Simulation summary

A neutral Zr vacancy in Zr2C (space group P-3m1) (27-atom cell) was studied in PBEsol, where its density of states within about 0.4 eV of the Fermi energy equals 0.843 states/eV per atom.